(100) orthorhombic sodium fluoborate surface, 3.4 Å film; DFT-PBEsol; ionization potential (IP) 9.17 eV
BaCaZnAs2 (Cmc21), (110) surface, 8.4 Å film; HSEsol; ionization potential (IP) 3.36 eV
(100) Br5 Cs1 Rb4 surface (Immm), 9.8 Å film; vdW-DF-cx; ionization potential (IP) 5.47 eV
cadmium(II) iodide (P-3m1), sheet, 2 layers; HSE03; ionization potential (IP) 6.87 eV
Pd1 Se4 Sn1 (P2/m), sheet, 2 layers; r2SCAN+rVV10; ionization potential (IP) 5.80 eV
(010) Al1 In1 P1 Sb1 surface (Cc), 4.2 Å film; DFT-HSE06; ionization potential (IP) 5.77 eV
In1 Se2 (C2/m), sheet, 2 layers; HSE06+D3; ionization potential (IP) 6.05 eV
(101) dicopper oxide surface (P4_32_12), 7.0 Å film; BEEF-vdW (remark: doubtful: the cells may differ in a second way, such as a distortion that only some of them made, so their differences needn't come from the stated change); ionization potential (IP) 5.25 eV [experiment: Cu2O (Pn-3m): ionisation energy 5.15 eV (photoemission threshold)]